First-principles data

According to r2SCAN+rVV10, initially bare anatase TiO2(001), after adsorbing 3.1 HBr per nm² (1.28 nm² cell) (remark: a rebuilt layer, which a real surface needn't reach; the starting surface has a lower form) has an avg. Bader partial charge, added H on 1 O of 0.62 e and a r(H-O), average bond length for added H atoms bonded to 1 O of 0.983 Å.
According to r2SCAN+rVV10, GeO₂(110) (rutile, initially clean) + 3.7 HCl(ads) per nm² (1.07 nm² surface cell) (remark: sensitive to the slab's thickness) has an avg. Bader partial charge, added Cl on 1 Ge of -0.58 e and a r(Cl-Ge), average bond length for added Cl atoms bonded to 1 Ge of 2.255 Å.
At the r2SCAN+rVV10 level, a-Si₃N₄ with F and NH (rearranged) plus 0.9 adsorbed HF per nm² (1.16 nm² surface cell) (remark: a rebuilt layer, which a real surface needn't reach; one patch of a glass that a learned potential made) shows an avg. Bader partial charge, added H on 1 N of 0.41 e and a r(H-N), average bond length for added H atoms bonded to 1 N of 1.014 Å.
At the r2SCAN+rVV10 level, initially bare Al(100), after adsorbing 12.6 S per nm² (1.27 nm² cell) (remark: a rebuilt layer, which a real surface needn't reach) shows an avg. Bader partial charge, added S on 3 Al of -1.59 e and a r(S-Al), average bond length for added S atoms bonded to 3 Al of 2.325 Å.
According to r2SCAN+rVV10, S-substituted MgO(100) (2.8 O per nm² replaced, starting from the bare surface) (1.41 nm² surface cell) has an avg. Bader partial charge, added S on 4 Mg of -1.66 e and a r(S-Mg), average bond length for added S atoms bonded to 4 Mg of 2.426 Å.
According to r2SCAN+rVV10, HBr/GaN(101̄0) (9.1 molecules nm⁻² adsorbed on the clean surface) (0.99 nm² surface cell) (remark: a rebuilt layer, which a real surface needn't reach) has an avg. Bader partial charge, added Br on 1 Ga of -0.52 e and a r(Br-Ga), average bond length for added Br atoms bonded to 1 Ga of 2.295 Å.
According to r2SCAN+rVV10, gold (100) surface, bare before adsorption, with 11.9 × 10¹⁴ H atoms/cm² adsorbed (1.34 nm² surface cell) has an avg. Bader partial charge, added H on 2 Au of -0.06 e and a r(H-Au), average bond length for added H atoms bonded to 2 Au of 1.763 Å.
At the r2SCAN+rVV10 level, rhodium (100) surface, bare before adsorption, with 0.9 × 10¹⁴ Cl atoms/cm² adsorbed (1.15 nm² surface cell) (remark: its electronic state is in doubt) shows an avg. Bader partial charge, added Cl on 4 Rh of -0.45 e and a r(Cl-Rh), average bond length for added Cl atoms bonded to 4 Rh of 2.511 Å.
According to r2SCAN+rVV10, silicon (111) surface, initially bare with a (2×2) adatom and rest-atom structure, with 5.2 × 10¹⁴ I atoms/cm² adsorbed (1.53 nm² surface cell) (remark: a rebuilt layer, which a real surface needn't reach) has an avg. Bader partial charge, added I on 1 Si of -0.50 e and a r(I-Si), average bond length for added I atoms bonded to 1 Si of 2.486 Å.
At the r2SCAN+rVV10 level, niobium (110) surface, bare before adsorption, with 6.5 × 10¹⁴ F atoms/cm² adsorbed (0.92 nm² surface cell) shows an avg. Bader partial charge, added F on 3 Nb of -0.78 e and a r(F-Nb), average bond length for added F atoms bonded to 3 Nb of 2.236 Å.
According to r2SCAN+rVV10, initially bare diamond(100), with symmetric dimers (2×1), after adsorbing 1.0 HCl per nm² (1.01 nm² surface cell) (remark: r2SCAN+rVV10's magnetism here may be an artefact) has an avg. Bader partial charge, added H on 1 C of 0.05 e and a r(H-C), average bond length for added H atoms bonded to 1 C of 1.089 Å.
According to r2SCAN+rVV10, iridium (100) surface, bare before adsorption, with 0.9 × 10¹⁴ I atoms/cm² adsorbed (1.18 nm² surface cell) has an avg. Bader partial charge, added I on 4 Ir of 0.09 e and a r(I-Ir), average bond length for added I atoms bonded to 4 Ir of 2.734 Å.
According to r2SCAN+rVV10, S-covered CoSi₂(111), Si-Co-Si trilayer terminated (12.8 S per nm², starting from the bare surface) (1.10 nm² surface cell) (remark: a rebuilt layer, which a real surface needn't reach) has a mean Bader charge (added S bonded to 1 Co and 2 Si, with at least one of those over 0.6 Å above it) of -1.24 e, a mean S-Co bond length (added S bonded to 1 Co and 2 Si, with at least one of those over 0.6 Å above it) of 2.354 Å and a mean S-Si bond length (added S bonded to 1 Co and 2 Si, with at least one of those over 0.6 Å above it) of 2.186 Å.
At the r2SCAN+rVV10 level, initially bare Pd(111), after adsorbing 7.6 Cl per nm² (0.79 nm² cell) (remark: its electronic state is in doubt; r2SCAN+rVV10's magnetism here may be an artefact) shows an average net charge from Bader analysis per added Cl atom in the fcc hollow position, coordinated by 3 Pd of -0.37 e and a mean bond length d_Cl–Pd of an fcc-site Cl adatom bonded to 3 Pd of 2.510 Å.
At the r2SCAN+rVV10 level, initially bare 4H-SiC(11-20), after adsorbing 0.9 O per nm² (1.07 nm² cell) (remark: a rebuilt layer, which a real surface needn't reach; this coverage is unstable against its neighbours, or a lower structure was missed) shows an avg. Bader partial charge, added O on 2 Si of -1.67 e and a r(O-Si), average bond length for added O atoms bonded to 2 Si of 1.644 Å.
According to r2SCAN+rVV10, HCl/a-Al₂O₃ (coverage 14.4 nm⁻², clean starting surface) (1.11 nm² surface cell) (remark: a rebuilt layer, which a real surface needn't reach; one patch of a glass that a learned potential made) has an avg. Bader partial charge, added H on 1 O of 0.63 e and a r(H-O), average bond length for added H atoms bonded to 1 O of 0.987 Å.
According to r2SCAN+rVV10, SiO₂(0001) (α-quartz, 9.7 F per nm²) after adsorbing 2.8 HF per nm² (1.44 nm² surface cell) (remark: a rebuilt layer, which a real surface needn't reach) has an avg. Bader partial charge, added F on 1 Si of -0.86 e and a r(F-Si), average bond length for added F atoms bonded to 1 Si of 1.569 Å.
According to r2SCAN+rVV10, Ge(110), with one H on each top Ge atom, after adsorbing 4.4 HF per nm² (1.36 nm² cell) (remark: a rebuilt layer, which a real surface needn't reach) has an avg. Bader partial charge, added H on 1 Ge of -0.30 e and a r(H-Ge), average bond length for added H atoms bonded to 1 Ge of 1.528 Å.